Simulation summary

- GeSiO4 (P-421m), +1.5% uniaxial strain along [001], other dimensions held: PBEsol lowest ω_opt(Γ) (< 0 if imaginary) 193.5 1/cm, average high-frequency dielectric constant 3.966, orientationally averaged refractive index in the long-wavelength limit 1.992, optical anisotropy Δn (ne − no) 0.077
- Hg₂STe (P3m1), on the lattice of Cd2STe: PET-MAD-S 1.6+D3(BJ) (machine-learned potential) lowest ω_opt(Γ) (< 0 if imaginary) 20.89 1/cm
- HfTiNb2Si8 (Imm2): MACE-MPA-0 (machine-learned potential) lowest ω_opt(Γ) (< 0 if imaginary) 103.4 1/cm
- HfSn₂GeO₈ (P2/m): MACE-MPA-0+D3(BJ) (machine-learned potential) lowest ω_opt(Γ) (< 0 if imaginary) 92.78 1/cm
- hcp Ru (P63/mmc), -3% biaxial strain in the (10-10) plane: GFN1-xTB (tight binding) lowest ω_opt(Γ) (< 0 if imaginary) 174.2 1/cm
- Ge₃Si₇ (R3m): PET-OMAD-S (machine-learned potential) lowest ω_opt(Γ) (< 0 if imaginary) 52.75 1/cm
- AuCuIn2 (P-3m1): PET-OMat-S (machine-learned potential) lowest ω_opt(Γ) (< 0 if imaginary) 84.40 1/cm
- BaSrAl₈ (Cmmm): SevenNet-0 (machine-learned potential) lowest ω_opt(Γ) (< 0 if imaginary) 35.53 1/cm